DFT results

amorphous InGaZnO₄ quenched at 270 K/ps, O atom (bonded to 1 In and 2 Ga; 3.17 Å from the defect) at an O vacancy holding one H (charge -1; as H on metal; the missing O was bonded to 2 In and 2 Ga; nearest metals Ga at 1.8 Å, Ga at 2.3 Å, In at 2.5 Å, Zn at 3.4 Å and In at 3.5 Å) / r²SCAN (remark: not checked against measurements; a learned potential made the glass; the structure isn't a minimum in HSE06; it may ionize in a larger cell; metals trap two of the electrons, and in HSE06 such forms are almost never as stable as charge +1; includes a lasting rearrangement of the glass; without the cell's charged background, about 0.2 eV higher per unit of positive charge; with the core hole its sign may differ) / initial-state O 1s binding-energy shift (relative to its element's mean in the defect-free film): 0.01 eV / initial-state O 1s binding-energy shift (relative to the same atom without the defect): -0.11 eV